First-principles data

Q: What does DFT (PBE) give for GaVCGe [P3m1, no. 156] (at 1.5 GPa)?
A: The electronic density of states near the Fermi level (within about 0.2 eV) is 0.609 states/eV per atom, the spin polarization around the Fermi energy is -21.94 % and the largest atomic spin magnetic moment is 1.425 μ_B.

Task: estimate the DFT (PBE) result for VSi4C5 [Imm2, no. 44].
Answer: electronic density of states near the Fermi level (within about 0.2 eV) 0.290 states/eV per atom, spin polarization around the Fermi energy 95.79 % and largest atomic spin magnetic moment 1.079 μ_B